Calculations on CsMnOsO6 (P-31m) with PBEsol yield an E_f of -1.35 eV atom⁻¹.

Calculations on La2IrO5 (I4/m) with optB88-vdW (remark: doubtful: it includes the strain energy of another functional's geometry) yield an E_f of -2.78 eV atom⁻¹.

With LDA, we obtain for Co4PtNi (P-6m2) (remark: doubtful: it includes the strain energy of another functional's geometry) an E_f of 0.08 eV atom⁻¹.

With HSE06, we obtain for rhombohedral LiLuS2 (R-3m) an E_f of -2.03 eV atom⁻¹.

Calculations on tetragonal Ir2ZnAl (P42/mmc) with HSE06 (remark: doubtful: it includes the strain energy of another functional's geometry) yield an E_f of -0.78 eV atom⁻¹.

With SCAN, we obtain for IrSn (R-3m) (remark: doubtful: it includes the strain energy of another functional's geometry) an E_f of 0.18 eV atom⁻¹.

With HSE06, we obtain for Mg6TiS8 (Fm-3m) an E_f of -1.53 eV atom⁻¹.

With RPA@r²SCAN, we obtain for CaNiCoC2 (I-4m2) an E_f of 0.16 eV atom⁻¹.

Calculations on monoclinic Ba2Zn2Ge (C2/c) with HSE06 yield an E_f of -0.27 eV atom⁻¹.

Calculations on NiAg2CuIn2 (P3m1) with PBEsol yield an E_f of 0.00 eV atom⁻¹.

With rVV10, we obtain for rhombohedral Si3H12AlN (R3m) an E_f of -0.09 eV atom⁻¹.

With PBEsol, we obtain for tetragonal Sc4BAs2 (I4/mmm) an E_f of -0.85 eV atom⁻¹.

Calculations on monoclinic K3ScH2F4 (C2/m) with HSE06 yield an E_f of -2.42 eV atom⁻¹.

With MACE-MPA-0+D3(BJ) (machine-learned potential), we obtain for trigonal ordered GaTe0.5S0.5 (P-3m1) (P-3m1 order with 17% unlike pairs) an E_f of -0.47 eV atom⁻¹.

Calculations on hexagonal Cu2Ge (P-62m) with TM (remark: doubtful: it includes the strain energy of another functional's geometry) yield an E_f of 0.12 eV atom⁻¹.

Calculations on monoclinic V2Sn3Te10 (C2/m) with r²SCAN+D3(BJ) yield an E_f of -0.24 eV atom⁻¹.

Calculations on Mg2Y3Ga (P-3m1) with r2SCAN yield an E_f of -0.32 eV atom⁻¹.

With r²SCAN+SOC, we obtain for tetragonal Hg5Cu3 (P4/mmm) an E_f of 0.14 eV atom⁻¹.

With PET-MAD-S 1.6 (machine-learned potential), we obtain for InGa3BAs5 (R3m) an E_f of -0.21 eV atom⁻¹.

With SevenNet-l3i5 (machine-learned potential), we obtain for orthorhombic FeCo4Pt6Mn (Pmm2) an E_f of -0.14 eV atom⁻¹.

Calculations on hexagonal AgCuFe2O4 (P-6m2) with PBEsol (remark: doubtful: it relaxed to a cell whose proportions differ from the given one's by over 8%) yield an E_f of -0.96 eV atom⁻¹.

Calculations on orthorhombic CoRuZrSi2 (F222) with PBEsol yield an E_f of -0.84 eV atom⁻¹.

Calculations on tetragonal Nb5WCo4 (P4/mmm) with HSE06 yield an E_f of 0.31 eV atom⁻¹.

Calculations on orthorhombic Ag5PO4F2 (Amm2) with SevenNet-l3i5+D3(BJ) (machine-learned potential) yield an E_f of -1.04 eV atom⁻¹.

Calculations on orthorhombic Cu2HgSnSSe3 (Aem2) with HSE06 (remark: doubtful: it includes the strain energy of another functional's geometry) yield an E_f of -0.35 eV atom⁻¹.

With r2SCAN, we obtain for tetragonal MgAu2SiS4 (I-42m) an E_f of -0.59 eV atom⁻¹.

With r2SCAN, we obtain for tetragonal CaCo2Ge2 (I4/mmm) an E_f of -0.41 eV atom⁻¹.

Calculations on rhombohedral GaBiSe2 (R-3m) with PBEsol yield an E_f of -0.35 eV atom⁻¹.

Calculations on monoclinic C2H4Sb4 (Cc) with r²SCAN+D3(BJ) yield an E_f of 0.17 eV atom⁻¹.

Calculations on hexagonal TiIrGe (P-6m2) with LDA+SOC (remark: doubtful: it includes the strain energy of another functional's geometry) yield an E_f of -0.75 eV atom⁻¹.

Calculations on CsIn4I5 (R-3m) with r2SCAN yield an E_f of -0.87 eV atom⁻¹.

With PET-OMat-S (machine-learned potential), we obtain for monoclinic ordered KPbAs0.5Sb0.25P0.25 (Cm) an E_f of -0.30 eV atom⁻¹.